orthorhombic Na2MgBrClI2 (Immm, orthorhombic) / r2SCAN meta-GGA / volume per atom: 31 Å³/atom